Calculations on the gas-phase reaction MoOF3 → MoF3 + O with ωB97M-V//PBE0-D3(BJ) (remark: not checked against measurements) yield a heat of reaction, ΔH, at 298 K of 566.0 kJ/mol.

With ωB97M-V//PBE0-D3(BJ), we obtain for the gas-phase reaction MoOCl3 + SiH4 → Mo(O)HCl2 + SiH3Cl (remark: not checked against measurements) a ΔrH(298 K) of -1.2 kJ/mol, a ΔG (298 K, 1 bar) of -5 kJ/mol, a ΔG (500 K, 1 bar) of -9 kJ/mol and a ΔG (700 K, 1 bar) of -14 kJ/mol.

Calculations on the homogeneous gas-phase protolytic reaction between TiF4 and HCOOH producing Ti(HCOO)F3 and HF with r²SCAN-D4//ωB97X-D3(BJ) (remark: the same calculation in ωB97M-V missed its lab check on transition metals' reaction enthalpies) yield a reaction enthalpy ΔHr (298 K) of 38.2 kJ/mol.

Calculations on the gas-phase reaction Si(CH3)3(OCH3) + Si(CH3)(OSiH3)3 → Si(CH3)4 + Si(OCH3)(OSiH3)3 (second reactant: a molecular model of a methyl; surface modeled: a low-k organosilicate) with ωB97M-V//ωB97X-D3(BJ) (remark: not checked against measurements) yield a reaction enthalpy ΔHr (298 K) of -1.4 kJ/mol, a Gibbs free energy of the products relative to the reactants at 100 °C and 1 bar of 0.2 kJ/mol, a Gibbs free energy of the products relative to the reactants at 200 °C and 1 bar of 1.1 kJ/mol, a Gibbs free energy of the products relative to the reactants at 300 °C and 1 bar of 2.2 kJ/mol and a Gibbs free energy of the products relative to the reactants at 400 °C and 1 bar of 3.3 kJ/mol.